HSE06 hybrid DFT gives In-Ga-Zn-O in the amorphous phase, cation composition In:Ga:Zn = 5:1:3 (remark: a learned potential made the glass) a share of the highest filled state on In of 3 %, a share of the highest filled state on Ga of 0 %, a share of the highest filled state on Zn of 9 % and a share of the highest filled state on O of 88 %. rev-vdW-DF2 predicts that atomic F adsorbed on TiN(111), with a full layer of F in the places of the next N (surface coverage 1.08 /nm²) (remark: an idealized termination; a bond of the surface opens) has a shortest bond from adsorbate F to surface Ti of 2.01 Å. r2SCAN-D4/SMD//B3LYP-D4 predicts that the aqueous cleavage of the Si-O bond of Si(CH3)3-OH (a cluster model of a low-k organosilicate) by H3PO4 (3 further explicit waters, etchant at 1 mol/L, direct path with no adduct) (remark: this method missed its lab check; the change with temperature is unreliable; a structure keeps a stray imaginary mode) has a log10 of the Eyring rate per bond in s⁻¹ (80 °C, 1 mol/L of etchant) of -2.3 and a log10 of the Eyring rate per bond in s⁻¹ (160 °C, 1 mol/L of etchant) of -1.0. RPBE//rev-vdW-DF2 gives H<sub>2</sub>* on PhEt-covered Ru(0001) (1.3 PhEt nm⁻²) (1.59 nm² cell, PhEt: ethylbenzene) (remark: the same calculation in rev-vdW-DF2 missed its lab check on clean surfaces) an adsorption energy (negative if bound) of -0.24 eV. r2SCAN+rVV10 gives the reaction O-H* + Si2H6 → O-SiH2(SiH3)* + H2 (first ligand exchange) on a-SiO<sub>2</sub> (4.1 OH/nm²) (cell area 1.45 nm²) (remark: one patch of a glass that a learned potential made) a highest occupied level of the slab (after the step, with any gaseous product gone, relative to vacuum) of -7.52 eV, a lowest unoccupied level of the slab (after the step, with any gaseous product gone, relative to vacuum) of -1.91 eV and a change in the cell's outward dipole (after the step, with any gaseous product gone, from the surface before the step) of 0.02 e Å. r2SCAN+rVV10//rev-vdW-DF2 gives AlCl2I on the mixed aluminum/cobalt-terminated CoAl (110) surface (remark: the same calculation in rev-vdW-DF2 missed its lab check; a pose with a barely broken bond is lower; some starts fell apart, so it may be short-lived; the slab's lower magnetic state isn't used) an adsorption energy (negative if bound) of -2.58 eV and a formation energy (against Al(s), HCl(g), HI(g) and H2(g)) of -5.60 eV. DFT (PBEsol) gives wurtzite AlN with Ga on 16.7% of the cation sites and La on 16.7% of the cation sites (stress-free, one quasi-random Al32Ga8La8N48 cell, single domain) (remark: the same calculation in r2SCAN+rVV10 missed its lab check) a piezoelectric constant d33 of 6.6 pm/V, a piezoelectric constant d31 of -3.2 pm/V, a piezoelectric constant d15 of -7.7 pm/V and a piezoelectric constant d33,f of a clamped film (along c) of 4.34 pm/V. ωB97M-V/SMD//B3LYP-D4 with no outer waters predicts that the aqueous species RuF3(OH)3²⁻ (oct., spin mult. 3) has a HOMO energy of -8.683 eV, a LUMO energy (may be a diffuse state) of -0.208 eV, a continuum solvation energy of -902.9 kJ/mol and a dipole moment (about the center of mass) of 4.76 D. ωB97X-D3(BJ) gives the transition state of the gas-phase reaction Si(CH3)2(N(CH3)2)2 + cyclo[OSiH2OSiH2OSiH2] → Si(CH3)2(N(CH3)2)(OSiH2OSiH2OSiH2N(CH3)2) (singlet path; second reactant: a molecular model of a siloxane ring of three Si; surface modeled: silica) a magnitude of the imaginary frequency of 58 cm-1, a N-Si distance (additional bond between the two reactants) of 2.05 Å, a N-Si Mayer bond order (additional bond between the two reactants) of 0.50 and a total Hirshfeld charge on the first reactant's atoms of 0.31 e. r2SCAN+rVV10 gives the reaction O-H* + MoF6 → O-MoF5* + HF on β-Si<sub>3</sub>N<sub>4</sub>(0001) with 6.0 OH/nm² and 6.0 NH/nm² (surface cell area 1.50 nm²) (remark: the slab has a lower form) a Bader charge of the reacting H atom at the transition state of 0.68 e, a Bader charge of the reacting Mo atom at the transition state of 3.15 e and a Bader charge of the reacting F atom at the transition state of -0.73 e. r2SCAN+rVV10 predicts that CoCp2 adsorbed on a free monolayer of h-BN (non-dissociative adsorption, θ = 0.74 nm⁻²) has a deformation energy of the surface of 0.01 eV, a deformation energy of the adsorbate of 0.00 eV, an interaction energy of the deformed adsorbate and surface of -0.46 eV and a nonlocal dispersion term of the adsorption energy of -0.30 eV. harmonic transition-state theory on optB88-vdW//rev-vdW-DF2 gives the reaction TiCl4* + H* → TiCl3* + HCl* on Al-terminated Al3Ti(110) (remark: the same calculation in rev-vdW-DF2 missed its lab check on barriers) a log10 of the forward rate constant in s⁻¹ (200 °C, per site at unit coverages) of -6.4, a log10 of the forward rate constant in s⁻¹ (300 °C, per site at unit coverages) of -2.8, a log10 of the forward rate constant in s⁻¹ (400 °C, per site at unit coverages) of -0.3 and a log10 of the backward rate constant in s⁻¹ (300 °C, per site at unit coverages) of 10.0. RPBE//rev-vdW-DF2 predicts that AlH<sub>3</sub> on Al-terminated Al<sub>3</sub>Ta(110) (remark: the same calculation in rev-vdW-DF2 missed its lab check on binding energies) has a harmonic free energy of adsorption at 10 Pa (200 °C) of -0.51 eV, a harmonic free energy of adsorption at 10 Pa (300 °C) of -0.26 eV and a harmonic free energy of adsorption at 10 Pa (400 °C) of -0.02 eV. harmonic transition-state theory on optB88-vdW//rev-vdW-DF2 predicts that SiHI* → SiH* + I* on the Si-terminated TaSi<sub>2</sub>(10-12) surface (remark: the same calculation in rev-vdW-DF2 missed its lab check on barriers) has a log10 of the forward rate constant in s⁻¹ (200 °C) of 8.1, a log10 of the forward rate constant in s⁻¹ (300 °C) of 8.9 and a log10 of the forward rate constant in s⁻¹ (400 °C) of 9.4. r2SCAN ΔSCF predicts that a Ga atom (with a share of the trapped electrons; neighbours O at 1.89, 1.91 and 1.95 Å; nearest metal Ga at 2.57 Å; 1.49 Å from the defect) at an O vacancy (charge 0; the missing O was bonded to 1 In and 2 Ga; nearest metals Ga at 1.5 Å, Ga at 1.7 Å, In at 2.4 Å, In at 3.2 Å and Ga at 3.6 Å) in amorphous InGaZnO4 (cooled at 3 K/ps) (remark: not checked against measurements; a learned potential made the glass) has a core-level Ga 2p binding-energy shift (relative to its element's mean in the defect-free film) of 0.09 eV. r2SCAN + a Boltzmann size-effect model predicts that CaPd2P2 (I4/mmm) ((001) top surface, current in that plane and perpendicular to [100], single crystal with fully diffuse surfaces) (remark: not checked against measurements; its bulk resistivity comes from a calculation that missed its lab check) has a thin-film resistivity at 295 K (5 nm thick) of 51.7 μΩ cm, a thin-film resistivity at 295 K (10 nm thick) of 42.5 μΩ cm and a thin-film resistivity at 295 K (20 nm thick) of 36.8 μΩ cm. harmonic transition-state theory on optB88-vdW//rev-vdW-DF2 gives the reaction Mo(NH)Br3* → Mo(NH)Br2* + Br* on Mo/N-terminated β-Mo2N(001) (remark: the same calculation in rev-vdW-DF2 missed its lab check on barriers; the program warned about an electronic state) a log10 of the forward rate constant in s⁻¹ (200 °C) of 10.3, a log10 of the forward rate constant in s⁻¹ (300 °C) of 10.7, a log10 of the forward rate constant in s⁻¹ (400 °C) of 11.0 and a log10 of the backward rate constant in s⁻¹ (300 °C, per site at unit coverages) of 10.5. r2SCAN+rVV10 gives Sc-substituted wurtzite AlN (33.3% of all cation sites) with substitution limited to every second c-plane cation layer (σ = 0, Al<sub>32</sub>Sc<sub>16</sub>N<sub>48</sub> cell, uniform +P → layered hexagonal → −P switching) a spontaneous polarization (half the charge switched along c) of 115.2 μC/cm², a mean travel of the anions relative to the cations of 1.126 Å and an effective charge of an anion over its travel of -2.96 e. DFT-LDA predicts that vacancy-compensated antipolar Pbca-HfO<sub>2</sub> (6.25 cation% Gd, 3.12 cation% Ti, 1.56% of O sites vacant) (zero stress, one Hf<sub>29</sub>Gd<sub>2</sub>TiO<sub>63</sub> special quasirandom structure (SQS)) (remark: not checked against measurements) has an energy relative to the polar Pca21 phase of -13.4 meV per formula unit. r2SCAN+rVV10//rev-vdW-DF2 gives adsorbed O atom on (CH<sub>3</sub>)<sub>3</sub>CN-precovered Mo(110), (CH<sub>3</sub>)<sub>3</sub>CN precoverage 2.9 × 10¹⁴ cm⁻² (supercell area of 1.75 nm²) (remark: the same calculation in rev-vdW-DF2 missed its lab check on clean surfaces) a formation energy (against H2O(g) and H2(g)) of -2.02 eV. r2SCAN+rVV10//rev-vdW-DF2 gives wurtzite CuH (remark: not checked against measurements) a harmonic free energy of formation at 200 °C (from solid Cu and H2 gas at 1 bar) of 0.239 eV/atom, a harmonic free energy of formation at 300 °C (from solid Cu and H2 gas at 1 bar) of 0.266 eV/atom and a harmonic free energy of formation at 400 °C (from solid Cu and H2 gas at 1 bar) of 0.294 eV/atom. r2SCAN+rVV10//rev-vdW-DF2 gives *CCHCH<sub>2</sub>CCCH<sub>2</sub>CHC + *O → *CCHCH<sub>2</sub>CCCHCHC + *OH on Rh(211) (remark: not checked against measurements; the slab's lower magnetic state isn't used) a reaction energy (each species adsorbed separately) of -0.75 eV. optB88-vdW//rev-vdW-DF2 gives Ta(CH<sub>3</sub>O)<sub>2</sub>(NH<sub>3</sub>)* decomposition to Ta(CH<sub>3</sub>O)<sub>2</sub>* and NH<sub>3</sub>* over the N-terminated (10-11) facet of epsilon-TaN (remark: the same calculation in rev-vdW-DF2 missed its lab check; the barrier may be too low, as DFT didn't follow the whole path) an activation barrier from the adsorbed reactant of 0.45 eV. HISS gives Re on Zr's site in monoclinic ZrO2 (P21/c) (net spin 2 μB at charge -1 and 1 μB at charge -2, in a metastable form at charge -2) (remark: one charge is never the lowest (negative U); a lower electronic state was found; such values missed their lab check) a vertical photoionization energy (electron release from charge -2) of 1.07 eV. ωB97M-V/SMD//B3LYP-D4 gives the first-formed intermediate in the aqueous reaction of H<sub>2</sub>PO<sub>4</sub>⁻ with the SiO<sub>2</sub> model cluster SiF<sub>3</sub>-OSi(OH)<sub>3</sub> that breaks the silicon–oxygen bond (3 further explicit waters, etchant at 1 mol/L, associative path; at this point: adduct) a Si-O Wiberg bond order (bond to the leaving group) of 0.70, an intrinsic atomic orbital charge on the central Si of 2.02 e and an intrinsic atomic orbital charge on the leaving O of -1.03 e. LAK ΔSCF on r2SCAN geometries gives an In atom (neighbours O at 2.10, 2.20, 2.23, 2.24 and 2.25 Å; H at 1.96 Å; nearest metal Zn at 3.08 Å; 1.96 Å from the defect) at an O vacancy holding one H (charge -1; as H on metal; the missing O was bonded to 3 In; nearest metals In at 1.5 Å, In at 2.2 Å, Ga at 2.5 Å, In at 2.7 Å and In at 3.5 Å) in amorphous In-Ga-Zn oxide (In:Ga:Zn = 3:1:2) (remark: not checked against measurements; a learned potential made the glass; it may ionize in a larger cell; metals trap two of the electrons, and in HSE06 such forms are almost never as stable as charge +1; includes a lasting rearrangement of the glass; without the cell's charged background, about 0.2 eV higher per unit of positive charge) a core-level In 3d binding-energy shift (relative to its element's mean in the defect-free film) of -0.07 eV. r2SCAN on HSE06 geometries predicts that a N self-interstitial in wurtzite AlN (charge 0, spin 1/2, about Cs symmetry, nucleus: N with 1 N at 1.36 Å and 3 Al at 1.84 to 2.23 Å, part of the defect, 1.36 Å from the atom with the most spin) has a quadrupole coupling eQVzz/h of ¹⁴N of -4.20 MHz and a net spin on the atom (in its Voronoi cell) of 0.215 electrons. ωB97X-D3(BJ) predicts that the reactant complex of the gas-phase abstraction TiI4 + SiCl3 → TiI3 + SiCl3I (doublet) has a net spin population on the first reactant's atoms of 0.61. PBE0-D3(BJ)//ωB97X-D3(BJ) predicts that the vapor-phase elimination of atomic H from RuHCl3 to give RuCl3 (remark: not checked against measurements; a ground state's spin is unsure) has a bond dissociation energy at 0 K of 2.22 eV. r2SCAN+rVV10 predicts that hydrogenated amorphous silicon carbide (SiC:H) with 42% H (remark: the glass is a bond-switching model) has a calculated gap with tail states of 3.06 eV. r2SCAN + transition-state theory gives interstitial H in amorphous In-Zn oxide (In:Zn = 1:3) (153-atom sample no. 5) (remark: a learned potential made the glass; not checked against measurements) a ratio of the proton's diffusivity to the deuteron's (at 100 °C) of 1.7, a ratio of the proton's diffusivity to the deuteron's (at 200 °C) of 1.5, a ratio of the proton's diffusivity to the deuteron's (at 300 °C) of 1.4 and a ratio of the proton's diffusivity to the deuteron's (at 400 °C) of 1.4. HSE06 hybrid DFT gives interstitial C in HfZrO4 (P21) (an ordered alloy) (remark: a lower state may be missing; this method missed its lab check) a highest stable charge of 4 e and a lowest stable charge of -2 e.